Task: estimate the HSE06 hybrid DFT result for delafossite LaCuO₂.
Answer: calculated energy gap 3.87 eV

Task: estimate the r2SCAN+rVV10 result for rhombohedral SrSn₃ (R3̄m, No. 166).
Answer: magnetization M 0.00 μB/atom